crystal & case & theory & energy at which optical absorption first reaches 10 per micrometre [eV] & R at 589 nm [%] & optical constant n at 589 nm & extinction coefficient at 589 nm & optical constant n at 193 nm & extinction coefficient at 193 nm \\
\hline
β-silver aluminium oxide & uniaxial ε_[010] = +1.5%, ε⊥ = 0 & PBEsol & 3.443 & 13.46 & 2.139 & 0.185 & 2.030 & 0.883 \\